Calculated properties

| formula | case | method | remark | result |
|---|---|---|---|---|
| interstitial H in amorphous In-Si oxide (In:Si = 14:1) | mean over samples | HSE06 (relaxed in HSE06) | a learned potential made the glass; the activation energy is too high, to judge by measurements on In-Ga-Zn oxides | long-range E_m from the lowest-energy site in the +1 charge state 1.29 eV |
| hydrogen interstitial (H_i) in amorphous In-Ge oxide with In:Ge = 5:1 | 155-atom sample no. 6 | HSE06 | a learned potential made the glass; the activation energy is too high, to judge by measurements on In-Ga-Zn oxides | long-range E_m from the lowest-energy site in the +1 charge state 1.23 eV |
| oxygen vacancy in amorphous indium–gallium–zinc oxide (In:Ga:Zn atomic ratio 2:3:1) | 174-atom sample no. 4 | HISS | a learned potential made the glass; not checked against measurements; corrected for the glass's own relaxation | long-range E_m from the lowest-energy site in the +2 charge state 1.36 eV |